DFT results

Calculations on SF6 adsorbed on bare monoclinic HfO2(-111) (coverage 0.76 per nm², intact) with HSE06-D3//r2SCAN+rVV10 (remark: not checked against measurements) yield an adsorption energy (negative if bound) of -0.39 eV.

With ωB97M-V//r2SCAN+rVV10, we obtain for SnEt4 adsorbed on α-cristobalite SiO2(101) with 4.9 single silanols per nm² (coverage 0.61 per nm², intact) (remark: the same calculation in r2SCAN+rVV10 missed its lab check) an adsorption energy (negative if bound) of -0.73 eV.

Calculations on SiH3(NEt2) adsorbed on bare Si(100), with buckled dimers (p(2×2)) (coverage 0.85 per nm², intact) with r2SCAN+rVV10 (remark: this method missed its lab check; at best metastable, as a reacted form is lower in r2SCAN+rVV10) yield an adsorption energy (negative if bound) of -1.72 eV.

Calculations on HfCl4 adsorbed on hydroxylated α-Al2O3(0001), with 5.1 terminal OH and 5.1 bridging OH per nm² (coverage 0.73 per nm², intact) with r2SCAN+rVV10 (remark: not checked against measurements; a bond of the surface opens) yield an adsorption energy (negative if bound) of -2.07 eV.

With r2SCAN+rVV10, we obtain for adsorption structure of N2O on bare, non-hydroxylated β-Si3N4(0001) (coverage 0.67 per nm², intact) (remark: not checked against measurements; the surface is metastable, as it has a lower form) an adsorption energy (negative if bound) of -2.60 eV.

Calculations on O2 on Ru(0001) with 5.9 preadsorbed O atoms per nm² (1.02 nm² cell) with r2SCAN+rVV10//rev-vdW-DF2 (remark: the same calculation in rev-vdW-DF2 missed its lab check on clean surfaces) yield an adsorption energy (negative if bound) of -1.92 eV.